vertical CF/InSe heterostructure of monolayers
functional: HSE06 with r²SCAN's spin-orbit shift
theoretical lower sheet's gap: 2.39 eV
theoretical upper sheet's gap: 4.91 eV

tetragonal Ta$_5$Si$_3$(110) on rhombohedral RbLaSe$_2$(10$\bar{1}$1)
functional: r²SCAN+rVV10 with HSE06 band edges
remark: this method failed a lab check: a barrier's change between two metals on one substrate
electron barrier: 0.211 eV
hole barrier: 2.66 eV